DFT results

At the PBEsol ΔSCF on r2SCAN+rVV10 geometries level, a surface Zn atom (bonded to 3 O, and to N of the adsorbate; 1.6 Å below the adsorbate-free surface's top heavy atom) beside reacted Ti(NMe2)4 (split into C6H18N3Ti (on O and Zn) and C2H6N (on Ga)) on bare amorphous InGaZnO4 (coverage 0.86 per nm²) (remark: its lab check passed, but had no case like this; one small patch, and a learned potential made the glass; its calibration, in a metal, may not carry over; other products may be lower) shows a Zn 2p3/2 binding energy (referenced to the vacuum level of the adsorbate-free surface, calibrated to one measured line) of 1026.95 eV.

According to HSE06-D3(BJ)//r2SCAN+rVV10, an inhibitor layer of pyrrole (bound by pyrrole + OH* → C4H4N* + H2O) on amorphous HfO$_2$ with 6.7 OH/nm² (1.19 nm² supercell) (remark: r2SCAN+rVV10 missed its lab check on layers' densities and losses; one patch of a glass that a learned potential made; the full layer is unfavourable at 200 °C and 100 Pa) has a saturated surface coverage, with filling stopped when sites run out or the energy gain per further molecule is more than 0.5 eV below that of the first of 3.3 molecules per nm².

At the DD-r2SCAN level, the vacancy-Li pair (VMg–LiMg) in B1 MgO (most stable geometry for each charge state) (remark: not checked against measurements) shows a (0/−1) charge transition level above the VBM of 1.79 eV, a dε(0/-1)/dP, referenced to the VBM of -10 meV/GPa and a pressure coefficient of the (0/-1) transition level relative to the conduction band, as depth below the CBM of 74 meV/GPa.

According to r2SCAN+rVV10, the reaction C4H10O3P* + H* → BuPO3H2 at a full inhibitor layer of butylphosphonic acid (bound by BuPO3H2 + OH* → PC4H10O3* + H2O; 0.7 per nm²) on SiOCH, modeled as methylated amorphous SiO$_2$ with 2.8 Si-CH$_3$ and 1.4 OH per nm² (1.45 nm² supercell) (remark: one patch of a glass that a learned potential made; the saddle may be that of another motion; the slab may have a lower form) has a d$_{TS}$(H–O) of the bond formed in the reaction of 2.47 Å, a d$_{TS}$(O–Si) of the bond formed in the reaction of 3.71 Å, a d$_{TS}$(O–H) of the bond cleaved in the reaction of 0.96 Å, a d$_{TS}$(O–Si) of the bond cleaved in the reaction of 1.94 Å, a lower bound for the imaginary normal-mode frequency of the first-order saddle point of 109 cm⁻¹ and a ΔE$_{ZPE}$‡ of -0.02 eV.

At the r2SCAN+rVV10 level, an F atom (bonded to Si of the surface) of reacted CF2 (split into CF (on Ni and Si) and F (on Si)) on clean NiSi(010) (Pnma setting, b the shortest axis) (surface concentration Γ = 0.89 nm⁻²) (remark: the thin slab distorts; the surface is metastable, as it has a lower form; other products may be lower) shows a F–Si(surf) bond length of 1.61 Å and a z − z(top heavy atom of the adsorbate-free surface) of 1.5 Å.

At the ωB97M-V//ωB97X-D3(BJ) level, gaseous WBr5 (name: tungsten pentabromide) (remark: not checked against measurements) shows an adiabatic ionization energy of 8.56 eV, an EA_v of 3.47 eV, an adiabatic electron affinity (AEA) of 3.73 eV and a vertical detachment energy of the anion of 3.84 eV.

At the GGA-PBEsol level, (Mg, Sn)-codoped w-AlN with Mg on 4.17% and Sn on 4.17% of cation sites (stress-free, Al$_{44}$Mg$_2$Sn$_2$N$_{48}$ SQS supercell, one configuration, monodomain) (remark: not checked against measurements) shows an elastic stiffness constant C$_{11}$ of 360 GPa, an elastic stiffness constant C$_{12}$ of 132 GPa, an elastic stiffness constant C$_{13}$ of 105 GPa, an elastic stiffness constant C$_{33}$ of 336 GPa and an elastic stiffness constant C$_{44}$ of 105 GPa.

At the B2GP-PLYP-D3(BJ)//ωB97X-D3(BJ) level, the gas-phase dissociative ionization e⁻ + GeMe2(vinyl) → GeMe2 + C2H3⁺ + 2 e⁻ (remark: not checked against measurements; a structure keeps a stray imaginary mode) shows a 0 K thermochemical threshold energy of 11.08 eV.

At the GGA-PBEsol level, anatase-phase TiO$_2$ with 1 Ti replaced by Gd and 1 O replaced by F in a cell of 8 formula units (energetically preferred among sampled configurations, mechanically free) (remark: the same calculation in r2SCAN+rVV10 missed its lab check; these methods wrongly put other TiO2 phases below rutile) shows a total energy with respect to the rutile phase of -86.4 meV per formula unit.

According to r2SCAN-D4/SMD//B3LYP-D4, the reaction H$_2$O$_2$ + Ga(OH)$_2$(OGaF$_2$(H$_2$O))(H$_2$O) → GaF$_2$(OOH)(H$_2$O) + Ga(OH)$_3$(H$_2$O) in water (purely implicit solvation in pure water, undissociated molecules at 1 M) (remark: checked against only a few measurements) has a ΔG$_{rxn}$ at 25 °C of 54.4 kJ/mol.

According to r2SCAN+rVV10//rev-vdW-DF2, the reaction SiH4* → SiH3* + H* on Si-terminated C54-TiSi2(111) precovered with 4.4 CH3CH(CH3)O per nm² (1.36 nm² cell) (remark: the same calculation in rev-vdW-DF2 missed its lab check on clean surfaces' barriers; the layer has a lower arrangement that the search missed; the surface itself rearranges; counts from the reactant's rearranged layer; the top may be too high, as its layer is in a higher form than the reactant's; the search may have missed a lower arrangement of the layer) has a transition-state energy referenced to the vapor-phase reactant of 0.56 eV.

At the HSE level, a vacancy of Si next to interstitial F in diamond cubic Si (Fd-3m) (charge 0, spin 1/2, about Cs symmetry, nucleus: F with 1 Si at 1.64 Å, part of the defect, 2.88 Å from the atom with the most spin) (remark: in a test radical the isotropic part was over 25% off the all-electron value) shows a Fermi contact hyperfine constant for ¹⁹F of 129 MHz and an anisotropic hf coupling A$_{aniso}$ of ¹⁹F (A∥ = A$_{iso}$ + 2A_aniso) of 18.0 MHz.

At the r2SCAN-D4//ωB97X-D3(BJ) level, the gas-phase dissociation Nb(O)Me3 → NbMe3 + O (remark: not checked against measurements) shows a BDE at 0 K of 8.16 eV.

According to HSE06-D3(BJ)//r2SCAN+rVV10, the reaction HfCl* + 3 F* → Hf vacancy + HfF3Cl(g) at a top Hf atom (originally bonded to 6 F) on HfF$_4$(100) slab (1.52 nm² surface cell) (remark: not checked against measurements) has an energy cost of releasing the etch product from the surface into the gas phase of 3.20 eV.

According to HSE06+D3(BJ), V_S near the a-SiO$_2$/1L-MoS$_2$ interface (1.5 Å into the monolayer MoS2 from interface 1, total charge +2, reaction: H in the S vacancy + H on a nearby anion → the vacancy + H2) (remark: one path at one site in one model; the H2 is bound to the site; not checked against measurements) has a barrier for the forward reaction of 0.26 eV, a reverse reaction barrier of 0.07 eV and an energy difference between final and initial states, E$_f$ − E$_i$ of 0.19 eV.

According to one-shot HSE06 on r2SCAN+rVV10 orbitals and geometries, a free-standing (100)-cut slab of Pbca TiO$_2$ (brookite) containing 6 layers of metal atoms (indexed with a = 9.2 Å, b = 5.4 Å, c = 5.1 Å, coverage of 4 H$_2$O per 28 Å² on each surface) (remark: not checked against measurements; some molecules are loosely bound and turn easily; sensitive to the arrangement of H; one-shot gaps come out too wide in this compound; the k-mesh can miss a band edge) has an average electron affinity (EA) of the top and bottom surfaces of 3.15 eV and a calculated band gap (counting any surface states) of 4.2 eV.

At the rev-vdW-DF2 level, H in place of one Si atom 0.6 Å below the Co/Si-terminated CoSi(100) surface (H sits at the side of the vacancy, whose formation is included) (remark: this method missed its lab check on pure metals) shows a segregation energy relative to the equivalent site 4.4 Å below the surface (negative if this site is favored) of -0.12 eV.

According to r2SCAN+rVV10, a C atom (in a molecule with no bond to the surface; bonded to 3 C and Ru; one of 2 alike) of intact adsorbed Ru(EtCp)2 on bare NiAl (110) substrate (surface concentration Γ = 1.08 nm⁻²) has a lower end of the C–C bond-length range of 1.43 Å, a max. C-C bond distance of 1.50 Å, an interatomic distance between bonded C and Ru atoms of 2.19 Å and a z − z(top heavy atom of the adsorbate-free surface) of 4.6 Å.

According to r2SCAN-D4//ωB97X-D3(BJ), gaseous RhClBr2 (name: dibromochlororhodium) (remark: a ground state's spin is unsure) has an electronic energy of the triplet state with respect to the singlet state of -0.22 eV and a singlet → quintet electronic energy change ΔE of -0.05 eV.

According to rev-vdW-DF2, SiH$_3$OH adsorbed on the (110) facet of Mo$_5$Si$_3$ with Si as the terminating layer (remark: this method missed its lab check on binding energies) has a Gibbs adsorption energy within the harmonic approximation at 200 °C and 10 Pa of -0.11 eV, a Gibbs adsorption energy within the harmonic approximation at 300 °C and 10 Pa of 0.14 eV and a Gibbs adsorption energy within the harmonic approximation at 400 °C and 10 Pa of 0.40 eV.

At the CCSD(T)//ωB97X-D3(BJ) level, the electron-induced dipolar dissociation of gaseous Sr(O$_2$CH)$_2$ into Sr(O$_2$CH)⁺ and O$_2$CH⁻ (remark: not checked against measurements) shows a 0 K thermochemical threshold energy of 7.32 eV.

At the PBEsol + Landauer transport level, the fcc Rh(111) / about 10 Å of melt-quenched Ti3SiN4 / fcc Rh(111) junction (the lowest in energy of 3 small samples, listed from the bottom up, close-packed rows parallel, the two leads aligned) (remark: the same calculation in r2SCAN missed its lab check on sharp joins of pure metals; a learned potential made the glass) shows an area-specific resistance of 8.70 fΩ m², a mean electron reflectivity of 95.0 % and a ballistic Landauer conductance per unit area of 0.1092 ×10¹⁵ S/m².

At the ωB97X-D3(BJ) level, the reactant complex of the gas-phase protolysis Al(CH3)3 + HN(CH3)2 → Al(N(CH3)2)(CH3)2 + CH4 (singlet) shows a hydrogen–carbon distance for the bond that the reaction forms of 3.11 Å and a Mayer bond index of the H-C bond that the reaction creates of 0.00.

According to LAK on r2SCAN geometries, a Ga atom (bonded to 4 O; 3.85 Å from the defect) at an O vacancy holding one H (charge -1; as H on metal; the missing O was bonded to 4 Zn; nearest metals Zn at 1.5 Å, Zn at 1.7 Å, In at 2.1 Å, Zn at 2.7 Å and Zn at 3.3 Å) in amorphous mixed oxide of indium, gallium and zinc in the atomic proportions 1:1:4 (remark: such values missed their lab check; a learned potential made the glass; it may ionize in a larger cell; metals trap two of the electrons, and in HSE06 such forms are almost never as stable as charge +1) has a nuclear quadrupole coupling constant C_Q of ⁷¹Ga of -13.8 MHz.

According to ωB97M-V without VV10//ωB97X-D3(BJ), gaseous Sn(OH)2 (name: dihydroxotin) has a permanent dipole moment of 2.58 D.

According to r2SCAN+rVV10, H2 adsorbed on amorphous Al$_2$O$_3$ with an OH density of 7.2 per nm², holding the product of O-H* + WCl$_5$ → O-WCl$_4$* + HCl (1.11 nm² supercell) (remark: one patch of a glass that a learned potential made; the precursor's own reaction is doubtful; the slab has a lower form) has a change in the cell's dipole moment on adsorption (positive if its positive end points outward) of 0.07 e Å, an adsorption-energy ZPE correction of 0.10 eV and a harmonic adsorption entropy at 250 °C and 1 bar of -99 J/(mol K).

According to r²SCAN, a Zn atom (bonded to 4 O; 2.90 Å from the defect) at an O vacancy holding one H (charge -1; as H on metal; the missing O was bonded to 1 In and 3 Zn; nearest metals Zn at 1.5 Å, Zn at 2.0 Å, Zn at 2.1 Å, In at 2.1 Å and In at 3.5 Å) in amorphous InZnO_x (In/Zn = 1/3) (remark: not checked against measurements; a learned potential made the glass; it may ionize in a larger cell; metals trap two of the electrons, and in HSE06 such forms are almost never as stable as charge +1; without the cell's charged background, about 0.2 eV higher per unit of positive charge; with the core hole its sign may differ) has an initial-state Zn 1s core-level binding energy shift relative to the Zn average in the defect-free film of 0.15 eV and a Zn 1s binding energy shift in the initial-state approximation, relative to the same atom without the defect of 0.11 eV.

According to GGA-PBEsol, a single copper adatom on copper (111) with germanium on a quarter of the top-layer lattice sites (remark: not checked against measurements; the added element's arrangement is assumed) has a minimum activation energy for surface diffusion by hopping of 0.124 eV.

At the ωB97M-V//ωB97X-D3(BJ) level, gaseous Sn(NMe2) (name: (dimethylamido)tin) shows a Sn 5p component of the MO emptied upon vertical ionization of 96 % and an RMS radius of the vertically ionized orbital of 1.9 Å.

At the r²SCAN level, V_O containing one H in amorphous In_2Ga_1Zn_2O_x (charge -1, with H bonded to In at 1.77 Å, Zn at 1.97 Å, In at 2.36 Å, and 2.45 Å from the nearest O) (remark: a learned potential made the glass; this method's wavenumbers just missed their lab check) shows a highest harmonic wavenumber of H of 1587 cm⁻¹ and a Bader charge of the hydrogen atom of -0.43 e.

At the PBEsol on HSE06 geometries level, an N dangling bond (backed by two Si) (charge +1; 3.5 Å into the amorphous Si3N4 from the interface at the metal face (0001) of Al0.25Ga0.75N; nearest its centre are N at 0.0 Å, N at 1.6 Å and Si at 1.7 Å) in a stack of Si3N4 on the polar faces of Al0.25Ga0.75N (remark: atoms' shifts narrowly missed their lab check; one small model of the interface) shows a change in initial-state N 1s binding energy caused by the defect at one atom 0.0 Å from its centre of 1.98 eV, a change in initial-state N 1s binding energy caused by the defect at one atom 1.6 Å from its centre of 3.15 eV, a change in initial-state Si 2p binding energy caused by the defect at one atom 1.7 Å from its centre of 0.83 eV, a change in initial-state Si 2p binding energy caused by the defect at one atom 1.8 Å from its centre of 1.03 eV, an initial-state N 1s BE shift due to the defect for the atom with the lower of 2 distinct values 2.7 Å from its center of 0.63 eV and a defect-induced initial-state N 1s binding-energy shift for one atom 2.7 Å from the defect center (higher-valued of 2 site types at that distance) of 0.77 eV.

At the ωB97M-V/SMD//B3LYP-D4 level, Si–Cl bond cleavage in SiCl$_3$-Cl by HF$_2$⁻ in aqueous solution (1 M etchant, 3 more waters treated explicitly, associative channel, distinct from the lowest-lying path found) (remark: this method missed its lab check) shows an activation free energy at 25 °C (largest rise from the reactants or any earlier minimum) of 50.9 kJ/mol.